| formula | symmetry | case | functional | remark | principal ²⁹Si hyperfine value (smallest in size) [MHz] | principal ²⁹Si hyperfine value (middle in size) [MHz] | principal ²⁹Si hyperfine value (largest in size) [MHz] |
|---|---|---|---|---|---|---|---|
| diamond cubic Si | Fd-3m | Al on Si's site next to interstitial Ni, charge 0, spin 1/2, about Cs symmetry, nucleus: Si with 4 Si at 2.34 to 2.36 Å, 4.51 Å from the atom with the most spin, mean of 2 alike | HSE06 | the isotropic part lacks core polarization | -13.2 | -13.6 | -22.5 |